Calculated properties

Crystal; Space group; System; Method; Remark; Result
Cu3AsSe2S2; No. 5; (3 0 -1) surface; r2SCAN; -; surface energy 0.31 J m⁻²
barium cerium oxide (Ba3Ce2O7); No. 139; -; r2SCAN; -; "shear modulus 46 GPa; Young's modulus E 121 GPa"
nickel palladium silicide (NiPdSi2); No. 11; dilute solid solution of silver; r2SCAN; -; "solution energy of Ag 1.08 eV; Ag dissolution enthalpy under solute-saturated conditions 1.08 eV; change in crystal volume on incorporating a single silver impurity 4.2 Å3"
Mg8Hg3OsS12; P1; -; r2SCAN; -; volume 23.1 Å³ per atom
intermetallic Nb4Pt; No. 12; -; r2SCAN; -; net magnetic moment μ 0.00 Bohr magnetons per atom
intermetallic Tb2Ni2Zn; No. 71; (1 1 2) surface, no spin; r2SCAN; -; work function φ 3.36 eV
vanadium gallium bismuth phosphide (VGa15Bi8P8); No. 5; (0 2 1) surface; r2SCAN+rVV10; -; surface energy 0.76 J m⁻²
lithium palladium oxide (Li2PdO3); No. 12; (1 3 1) surface; r2SCAN; -; surface energy 1.30 J m⁻²
samarium copper silicide (SmCu2Si2); No. 139; -; r2SCAN; -; volume 16.0 Å³ per atom
intermetallic Zr4Cu3; No. 139; (0 0 1) surface; r2SCAN; on (001), nearest to Cu; "r2SCAN H2(g) dissociative chemisorption barrier 0.25 eV; energy of the H2 dissociation transition state with the r2SCAN functional 0.25 eV"
silver bismuth niobium oxide (AgBi5Nb4O18); No. 8; -; HSE06; -; "theoretical smallest direct band-gap energy Eg,dir 4.03 eV; theoretical energy gap including spin-orbit interaction 3.50 eV; density ρ 7.78 g/cm³; signed distance to the hull of all other phases (positive above) 16 meV/atom"
Sc4C2Se; No. 166; -; r2SCAN; -; "density ρ 3.92 g/cm³; signed distance to the hull of all other phases (positive above) 28 meV/atom; energy of cohesion 5.86 eV per atom; DOS(EF) 0.26 per eV per atom"
BeGeAs2; No. 122; -; HSE06 with spin-orbit coupling where it matters, at 300 K; -; hole density-of-states effective mass (HSE06) 0.42 m_0
radium titanium oxide (RaTi2O5); No. 62; -; a search for surface states (r2SCAN); -; "theoretical intrusion of empty surface bands into the bulk gap 0.05 eV; theoretical in-gap extent of occupied surface states above the bulk VBM 0.00 eV; theoretical portion of the bandgap spanned by surface states 0.05 eV"
PrVO4; I41/amd; (100) surface; the study of adsorption in HSE06 (starting from r2SCAN's structures); -; DFT-HSE06 adsorption energy of atomic hydrogen -0.19 eV
thallium zinc tin selenide (Tl2ZnSnSe4); No. 121; -; HSE06; -; net magnetic moment μ 0.00 Bohr magnetons per atom
MgCdSi2P4; No. 82; C_i; r2SCAN, against HSE06's band edges; -; "position of the defect's donor level below E_CBM 1.03 eV; acceptor ionization energy ΔEA from the valence band edge 1.51 eV; depth of the defect's deepest level from the nearer band edge 1.03 eV"
yttrium chromium zirconium oxide (Y17CrZr6O36); No. 1; -; r2SCAN; -; volume 14.3 Å³ per atom
niobium nitride (Nb3N); No. 62; -; LDA; -; volume 14.5 Å³ per atom
Bi2NiMnO6; C2/c; (111) surface; HSE06, as a correction to r2SCAN+U+rVV10; -; "HSE06 ionization potential 5.58 eV; depth of the HSE06 conduction band edge below the vacuum level at the most stable surface 3.35 eV"
strontium indium germanide (Sr2InGe3); No. 62; (2 1 0) surface; r2SCAN; -; surface energy 0.67 J m⁻²
Sr2RhO3; Immm; -; r2SCAN; -; "density ρ 6.02 g/cm³; signed distance to the hull of all other phases (positive above) 14 meV/atom; energy of cohesion 5.20 eV per atom"
α-niobium subcarbide; No. 62; -; r2SCAN; -; net magnetic moment μ 0.00 Bohr magnetons per atom
Sc4SnS2; I41/amd; -; r2SCAN+rVV10; -; net magnetic moment μ 0.00 Bohr magnetons per atom
copper palladium sulfide (CuPdS2); No. 53; neutral V_Cu, Cu-rich; r2SCAN; -; defect formation energy 1.41 eV
intermetallic Cu4Zn; No. 87; -; r2SCAN; -; "shear modulus 51 GPa; Young's modulus E 137 GPa"
intermetallic Sc3Ag4Al4; No. 71; -; r2SCAN; -; volume 18.9 Å³ per atom
Chevrel-phase Mo3Te4; -; -; r2SCAN; -; "shear modulus 15 GPa; Young's modulus E 39 GPa"
intermetallic Nb8W; No. 139; -; r2SCAN; -; volume 17.8 Å³ per atom
Ca8CoMn8Si7O32; No. 8; -; HSE06; -; formation enthalpy -2.71 eV per atom
intermetallic Er2Al; No. 62; (1 0 1) surface; r2SCAN; -; work function φ 3.41 eV
YIn(BO3)2; No. 148; (01-12) surface, atoms: as cut; r2SCAN; -; "semilocal ionisation potential IP = E_vac − EV 11.88 eV; electron affinity at the semilocal level 7.19 eV"